Simulation summary

Crystal; Space group; System; Method; Remark; Result
A-type lanthanum oxide; -; complex formed by an Y-on-La substitution and an O monovacancy, in its lowest form at each charge; hybrid DFT (HSE06); "the supercell may bias an open shell's anisotropy; its two charges lie on unlike sites or axes; not checked against measurements"; "defect level E(+2/+1) − E_v, hydrostatic strain with ΔV/V₀ = -1.5% 3.935 eV; defect level E(+2/+1) − E_v, hydrostatic strain with ΔV/V₀ = +1.5% 3.937 eV; thermodynamic transition level ε(+2/+1) relative to the valence band maximum under -2% biaxial strain in the (001) plane 4.087 eV; thermodynamic transition level ε(+2/+1) relative to the valence band maximum under +2% biaxial strain in the (001) plane 3.762 eV; Fermi level above E_V at which the stable charge state changes between +2 and +1, for the lowest-energy defect orientation at -1% strain under uniaxial stress along [100] 3.913 eV; Fermi level above E_V at which the stable charge state changes between +2 and +1, for the lowest-energy defect orientation at +1% strain under uniaxial stress along [100] 3.905 eV"
wurtzite GaN; P63mc; As on N's site next to Be on Ga's site, in its lowest form at each charge; hybrid DFT (HSE06); not checked against measurements; "defect level E(0/-1) − E_v, hydrostatic strain with ΔV/V₀ = -1.5% 1.449 eV; defect level E(0/-1) − E_v, hydrostatic strain with ΔV/V₀ = +1.5% 1.405 eV; thermodynamic transition level ε(0/-1) relative to the valence band maximum under -2% biaxial strain in the (001) plane 1.471 eV; thermodynamic transition level ε(0/-1) relative to the valence band maximum under +2% biaxial strain in the (001) plane 1.276 eV; Fermi level above E_V at which the stable charge state changes between 0 and -1, for the lowest-energy defect orientation at -1% strain under uniaxial stress along [100] 1.381 eV; Fermi level above E_V at which the stable charge state changes between 0 and -1, for the lowest-energy defect orientation at +1% strain under uniaxial stress along [100] 1.383 eV"